| compound | system | method | remark | lowest-formation-energy charge state with the Fermi level at the valence band edge of 4H-SiC [e] | stable defect charge in the n-type limit (EF = E_CBM) of 4H-SiC [e] |
|---|---|---|---|---|---|
| near-interfacial Al atom occupying one Si site in a stack of SiO2 on the polar planes of 4H-SiC | d = 0.6 Å into 4H-SiC, interface 1: SiO2/Si-face 4H-SiC(0001) | r2SCAN | one site in one model; shallow levels aren't counted | 0.00 | -1 |